* SiO2 on (001)-oriented Si with 1.5% compressive biaxial strain applied, Si dangling bond (backed by three Si) (charge 0; spin moment 1 μB; 0.9 Å into the Si from the interface; nearest its centre are Si at 0.0 Å, Si at 2.3 Å and Si at 2.3 Å) in a stack: PBEsol on HSE06 geometries (remark: atoms' shifts narrowly missed their lab check; one small model of the interface) defect-induced O 1s BE shift in the initial-state approximation (one atom, 3.7 Å from the defect center) 0.02 eV, defect-induced Si 2p BE shift in the initial-state approximation (one atom, 3.7 Å from the defect center) 0.01 eV, defect-induced Si 2p BE shift in the initial-state approximation (one atom, 3.8 Å from the defect center) 0.02 eV, defect-induced Si 2p BE shift in the initial-state approximation (one atom, 3.9 Å from the defect center) 0.01 eV, defect-induced initial-state Si 2p binding-energy shift averaged over 3 atoms 4.0 Å from the defect center -0.01 eV, defect-induced initial-state Si 2p binding-energy shift averaged over 2 atoms 4.1 Å from the defect center -0.01 eV
* ZrO2/SiO2/Si(001), Si dangling bond (backed by two Si and one O) (charge -1; 0.1 Å into the Si from the Si/SiO2 interface at the channel's lower face; nearest its centre are Si at 0.0 Å, O at 1.7 Å and Si at 2.4 Å) in a stack: PBEsol on HSE06 geometries (remark: atoms' shifts narrowly missed their lab check; one small model of the interface) defect-induced O 1s BE shift in the initial-state approximation (one atom, 4.0 Å from the defect center) -0.17 eV, defect-induced initial-state Si 2p binding-energy shift averaged over 3 atoms 4.0 Å from the defect center -0.31 eV, defect-induced Si 2p BE shift in the initial-state approximation (one atom, 4.1 Å from the defect center) -0.28 eV, defect-induced O 1s XPS binding energy shift in the initial-state approximation for the one atom of the lower-valued of 2 types located 4.2 Å from the center of the defect -0.22 eV, initial-state O 1s BE shift due to the defect for the atom with the higher of 2 distinct values 4.2 Å from its center -0.15 eV, defect-induced O 1s BE shift in the initial-state approximation (one atom, 4.3 Å from the defect center) -0.15 eV
* Al2O3 on SiO2 (both amorphous), O vacancy with added 2 H (charge +4; 2.0 Å into the amorphous Al2O3 from the interface; nearest its centre are O at 1.2 Å, H at 1.7 Å and Al at 1.8 Å) in a stack: PBEsol on HSE06 geometries (remark: atoms' shifts narrowly missed their lab check; one small model of the interface; includes a wider rearrangement of the stack; an unsure alignment; atoms move off their sites; the passivant doesn't stay bonded at the defect) defect-induced O 1s XPS binding energy shift in the initial-state approximation for the one atom of the lower-valued of 2 types located 3.5 Å from the center of the defect 2.07 eV, initial-state O 1s BE shift due to the defect for the atom with the higher of 2 distinct values 3.5 Å from its center 2.17 eV, defect-induced O 1s BE shift in the initial-state approximation (one atom, 3.6 Å from the defect center) 2.07 eV, defect-induced Al 2p BE shift in the initial-state approximation (one atom, 3.8 Å from the defect center) 2.38 eV, defect-induced O 1s BE shift in the initial-state approximation (one atom, 3.9 Å from the defect center) 2.07 eV, defect-induced Al 2p BE shift in the initial-state approximation (one atom, 4.1 Å from the defect center) 2.18 eV
* amorphous HfO2 on amorphous Al2O3, O vacancy (charge 0; 4.2 Å into the amorphous Al2O3 from the interface; nearest its centre are Al at 1.5 Å, Al at 1.7 Å and Al at 1.9 Å) in a stack: PBEsol on HSE06 geometries (remark: atoms' shifts narrowly missed their lab check; one small model of the interface) defect-induced O 1s BE shift in the initial-state approximation (one atom, 2.7 Å from the defect center) -0.12 eV, defect-induced O 1s XPS binding energy shift in the initial-state approximation for the one atom of the lower-valued of 2 types located 2.8 Å from the center of the defect -0.20 eV, initial-state O 1s BE shift due to the defect for the atom with the higher of 2 distinct values 2.8 Å from its center 0.19 eV, defect-induced O 1s BE shift in the initial-state approximation (one atom, 2.9 Å from the defect center) -0.14 eV, defect-induced O 1s XPS binding energy shift in the initial-state approximation for the one atom of the lower-valued of 2 types located 3.1 Å from the center of the defect -0.14 eV, initial-state O 1s BE shift due to the defect for the atom with the higher of 2 distinct values 3.1 Å from its center 0.04 eV
* (001)Si/HfSiO4 structure, O vacancy (charge +2; 2.8 Å into the amorphous HfSiO4 from the interface; nearest its centre are O at 1.9 Å, Hf at 2.2 Å and O at 2.7 Å) in a stack: PBEsol on HSE06 geometries (remark: atoms' shifts narrowly missed their lab check; one small model of the interface) defect-induced O 1s BE shift in the initial-state approximation (one atom, 3.2 Å from the defect center) 0.79 eV, defect-induced O 1s BE shift in the initial-state approximation (one atom, 3.3 Å from the defect center) -0.13 eV, defect-induced Si 2p BE shift in the initial-state approximation (one atom, 3.4 Å from the defect center) 1.02 eV, defect-induced O 1s BE shift in the initial-state approximation (one atom, 3.4 Å from the defect center) 0.64 eV, defect-induced O 1s XPS binding energy shift in the initial-state approximation for the one atom of the lower-valued of 2 types located 3.5 Å from the center of the defect 0.37 eV, initial-state O 1s BE shift due to the defect for the atom with the higher of 2 distinct values 3.5 Å from its center 1.12 eV
* o-Hf0.5Zr0.5O2(100) on a-SiO2, O vacancy (charge +2; 5.7 Å into the amorphous SiO2 from the interface; nearest its centre are Si at 1.6 Å, O at 1.7 Å and O at 2.1 Å) in a stack: PBEsol on HSE06 geometries (remark: atoms' shifts narrowly missed their lab check; one small model of the interface; the alloy is an ordered stand-in; includes a wider rearrangement of the stack) defect-induced O 1s BE shift in the initial-state approximation (one atom, 3.0 Å from the defect center) 1.30 eV, defect-induced Si 2p BE shift in the initial-state approximation (one atom, 3.2 Å from the defect center) 1.53 eV, defect-induced O 1s BE shift in the initial-state approximation (one atom, 3.4 Å from the defect center) 0.55 eV, defect-induced Si 2p BE shift in the initial-state approximation (one atom, 3.4 Å from the defect center) 0.67 eV, defect-induced initial-state O 1s binding-energy shift averaged over 2 atoms 3.5 Å from the defect center 0.46 eV, defect-induced Si 2p XPS binding energy shift in the initial-state approximation for the one atom of the lower-valued of 2 types located 3.6 Å from the center of the defect 0.27 eV
* TaN(001)/a-HfO2/TaN(001) MIM structure with 4.8 added oxygen atoms per nm², H on O's site (1.9 Å into the amorphous HfO2 from the electrode's outer plane; nearest its centre are H at 0.0 Å, Ta at 1.9 Å and Hf at 2.0 Å) in a stack: PBEsol on r2SCAN geometries (remark: atoms' shifts narrowly missed their lab check; one small model of the interface; the stack has a lower, rebuilt form; includes a wider rearrangement of the stack; atoms move off their sites) defect-induced O 1s XPS binding energy shift in the initial-state approximation for the one atom of the lower-valued of 2 types located 2.6 Å from the center of the defect -0.14 eV, initial-state O 1s BE shift due to the defect for the atom with the higher of 2 distinct values 2.6 Å from its center -0.01 eV, defect-induced Hf 4f BE shift in the initial-state approximation (one atom, 2.6 Å from the defect center) 0.21 eV, defect-induced Ta 4f BE shift in the initial-state approximation (one atom, 2.9 Å from the defect center) -0.27 eV, defect-induced N 1s BE shift in the initial-state approximation (one atom, 3.0 Å from the defect center) 0.57 eV, defect-induced O 1s BE shift in the initial-state approximation (one atom, 3.1 Å from the defect center) -0.07 eV
* Al2O3 on InGa3Zn2O8 (both amorphous), O vacancy (charge 0; 0.2 Å into the amorphous InGa3Zn2O8 from the interface; nearest its centre are Ga at 1.4 Å, Zn at 1.9 Å and O at 2.0 Å) in a stack: PBEsol on HSE06 geometries (remark: atoms' shifts narrowly missed their lab check; one small model of the interface) defect-induced O 1s XPS binding energy shift in the initial-state approximation for the one atom of the lower-valued of 2 types located 3.3 Å from the center of the defect -0.29 eV, initial-state O 1s BE shift due to the defect for the atom with the higher of 2 distinct values 3.3 Å from its center -0.11 eV, defect-induced O 1s BE shift in the initial-state approximation (one atom, 3.5 Å from the defect center) 0.06 eV, defect-induced Ga 2p BE shift in the initial-state approximation (one atom, 3.7 Å from the defect center) -0.01 eV, defect-induced In 3d BE shift in the initial-state approximation (one atom, 3.8 Å from the defect center) 0.27 eV
* nitrided SiO2/4H-SiC (polar faces), O vacancy (charge +2; 5.4 Å into the amorphous SiO2 from the interface at the C face (000-1) of 4H-SiC; nearest its centre are Si at 2.5 Å, O at 2.5 Å and O at 2.5 Å) in a stack: PBEsol on HSE06 geometries (remark: atoms' shifts narrowly missed their lab check; one small model of the interface; not converged with the cell's size) defect-induced O 1s BE shift in the initial-state approximation (one atom, 4.0 Å from the defect center) 0.25 eV, defect-induced Si 2p BE shift in the initial-state approximation (one atom, 4.1 Å from the defect center) 0.40 eV, defect-induced O 1s BE shift in the initial-state approximation (one atom, 4.1 Å from the defect center) -0.08 eV, defect-induced O 1s BE shift in the initial-state approximation (one atom, 4.2 Å from the defect center) 2.61 eV
* a-HfO2/ML-WS2, O dangling bond (backed by three Hf) (charge +1; 1.5 Å into the amorphous HfO2 from the interface; nearest its centre are O at 0.0 Å, O at 1.5 Å and Hf at 2.2 Å) in a stack: PBEsol on HSE06+D3(BJ) geometries (remark: atoms' shifts narrowly missed their lab check; one small model of the interface; the defect has rebonded away from its first site) defect-induced O 1s BE shift in the initial-state approximation (one atom, 0.0 Å from the defect center) 2.08 eV, defect-induced O 1s BE shift in the initial-state approximation (one atom, 1.5 Å from the defect center) 3.23 eV, defect-induced Hf 4f BE shift in the initial-state approximation (one atom, 2.2 Å from the defect center) 0.19 eV, defect-induced Hf 4f BE shift in the initial-state approximation (one atom, 2.3 Å from the defect center) 0.11 eV, defect-induced O 1s BE shift in the initial-state approximation (one atom, 2.7 Å from the defect center) 0.22 eV, defect-induced O 1s XPS binding energy shift in the initial-state approximation for the one atom of the lower-valued of 2 types located 2.9 Å from the center of the defect 0.16 eV